Simulation summary

When a Ga atom (bonded to 5 O at 1.88 to 2.16 Å) in a-InGaZnO4 (cooling rate 3 K/ps) (defect-free, melt-quenched sample 4) is calculated with LAK on r2SCAN geometries (remark: such values missed their lab check; a learned potential made the glass), the quadrupole coupling C_Q of ⁷¹Ga is -11.3 MHz.